First-principles data

LiCa3 [Pm-3m, #221] by PET-OMAD-S (machine-learned potential) (remark: doubtful: the cell and its end members may not have kept one structure) => energy of mixing from Ca and Li in the Fm-3m structure 56.17 meV/atom